Calculated properties

CaAuSb (space group P63mc), +2.4% uniaxial strain along [1-100] by GAM (remark: doubtful: this method may have relaxed the cell to another structure than the given one) => DOS within ~0.2 eV of E_F 0.110 states/eV per atom, energy relative to the unstrained structure 2.588 meV/atom, longitudinal stress in uniaxial tension (+) or compression (−) 1.386 GPa
Ca2RhPt3 (space group R-3m) by r2SCAN+SOC => DOS within ~0.2 eV of E_F 0.383 states/eV per atom
ZnRuAs (space group P4/nmm) by HSEsol => DOS within ~0.2 eV of E_F 0.325 states/eV per atom, isotropic shear modulus μ (Hill approximation) 75.80 GPa, Hill Young's modulus E_H 196.0 GPa, second-order elastic constant C11 276.8 GPa, second-order elastic constant C12 100.7 GPa, second-order elastic constant C13 93.74 GPa
YCuP (space group P-62m), constrained to the YRuP lattice by optB88-vdW => DOS within ~0.2 eV of E_F 0.839 states/eV per atom
K (space group Im-3m) by r2SCAN+rVV10 => DOS within ~0.2 eV of E_F 0.700 states/eV per atom, average Fermi velocity 8.916 10⁵ m/s
V3Co (space group Pm-3n) by LDA => DOS within ~0.2 eV of E_F 0.830 states/eV per atom
Al3BAs3Sb (space group P3m1), constrained to the Al3BP3Sb lattice by AM05 => DOS within ~0.2 eV of E_F 0.132 states/eV per atom
TaZrMoS6 (space group P3m1) by mBEEF => DOS within ~0.2 eV of E_F 0.366 states/eV per atom
LaNi2BiC (space group Cmcm) by vdW-DF2 => DOS within ~0.2 eV of E_F 0.800 states/eV per atom
Ti2GaP (space group Cmcm), on the lattice of Zr2GaP by PBEsol => DOS within ~0.2 eV of E_F 0.736 states/eV per atom
NbCo2Cu (space group Fm-3m), biaxially strained by -1.5% in the (001) plane by mBEEF => DOS within ~0.2 eV of E_F 0.321 states/eV per atom, average Fermi velocity 3.436 10⁵ m/s, energy relative to the unstrained structure 1.744 meV/atom, mean in-plane stress (negative in compression) -1.210 GPa
Ca3AlO (space group Pm-3m) by r2SCAN+rVV10 => DOS within ~0.2 eV of E_F 0.651 states/eV per atom